{"compound": "OH-terminated α-cristobalite SiO2(101) with 4.9 single Si-OH groups per nm²", "system": "band of the O-H stretch of hydrogen-bonded OH bonded to Si (one mode per cell) at the reacting site before the step Y-O-H* + HfCl4 → Y-O-HfCl3* + HCl (earlier: YCp3 binds at O-H and loses Cp as CpH, then H2O replaces the grafted group's Cp with OH, releasing CpH (twice)), computational cell 1.6 nm² in area", "method": "DFT-PBEsol", "remark": "not checked against measurements; one OH had gained or lost an atom beforehand, which the equation doesn't show", "infrared intensity per cell for polarization perpendicular to the surface [km/mol]": 280}